First-principles data

According to PBE, MnB4 [No. 71] (spin-paired calculation) has a density of states N(E) averaged over approximately EF ± 0.4 eV of 0.305 states/eV per atom.

According to PBEsol, TiVO4 [No. 31] has a density of states N(E) averaged over approximately EF ± 0.4 eV of 0.349 states/eV per atom, a DOS spin polarization near EF of 90.02 % and a largest single-site spin moment (m_max) of 0.886 μB.

According to PBEsol, CoNi4Si10 [No. 87] has a density of states N(E) averaged over approximately EF ± 0.4 eV of 0.231 states/eV per atom.

At the PBEsol level, V2Nb3Ta2C7 [No. 160] (under uniaxial strain of -3% in the [0001] direction, other dimensions fixed) shows a density of states N(E) averaged over approximately EF ± 0.4 eV of 0.391 states/eV per atom, a strain energy Es of 16.31 meV atom⁻¹ and a uniaxial stress (+ tensile, − compressive) of -17.26 GPa.

At the PBEsol level, Mn3S4 [No. 227] (remark: not the ground state) shows a density of states N(E) averaged over approximately EF ± 0.4 eV of 0.850 states/eV per atom, a DOS spin polarization near EF of -6.94 % and a largest single-site spin moment (m_max) of 3.838 μB.

At the PBEsol level, Ru5NiGe3Si3 [Imm2] (+0.8% uniaxial strain along [010]) shows a density of states N(E) averaged over approximately EF ± 0.4 eV of 0.425 states/eV per atom, a strain energy Es of 0.493 meV atom⁻¹ and a uniaxial stress (+ tensile, − compressive) of 1.576 GPa.

According to PBE, AgCuSn2 [No. 164] has a density of states N(E) averaged over approximately EF ± 0.4 eV of 0.336 states/eV per atom.

At the PBEsol level, Ba3TaTi2O9 [P4/mmm] (at 3 GPa) shows a density of states N(E) averaged over approximately EF ± 0.4 eV of 0.180 states/eV per atom.